{"formula": "LiTlHgTe2", "sg": "C2/m", "case": "(110) surface, 8.6 Å film", "xc": "DFT (r2SCAN)", "electron affinity χ [eV]": 3.64}
{"formula": "UO2F2", "case": "Se substituting for F in a sheet, 1 in 14", "xc": "DFT-PBEsol", "remark": "doubtful: the result may have an error that comes from the set-up or the analysis", "electron affinity χ [eV]": 7.59}
{"formula": "half-Heusler RuVSb(110) surface", "sg": "F-43m", "case": "12.7 Å film", "xc": "hybrid DFT (HSE06)", "electron affinity χ [eV]": 4.08}
{"formula": "In2MgSe4(101) surface", "sg": "I-42m", "case": "20.7 Å film", "xc": "DFT (r2SCAN)", "electron affinity χ [eV]": 4.87}
{"formula": "GaTe", "sg": "R-3m", "case": "sheet, 2 layers", "xc": "HISS", "remark": "doubtful: this k-mesh is coarse for a metal", "electron affinity χ [eV]": 3.78}
{"formula": "AlLiP2S6", "case": "point defect Te_P in a sheet, 1 in 8", "xc": "sX-LDA", "electron affinity χ [eV]": 5.08}
{"formula": "ordered Hg0.4Zn0.6S0.8Se0.2(010) surface", "sg": "Cm", "case": "7.9 Å film", "xc": "DFT-PBEsol", "electron affinity χ [eV]": 4.35}
{"formula": "ordered InTe0.25Se0.375S0.375", "sg": "Cm", "case": "2D form, 1 layer", "xc": "r²SCAN+D3(BJ)-ATM", "remark": "doubtful", "electron affinity χ [eV]": 4.09}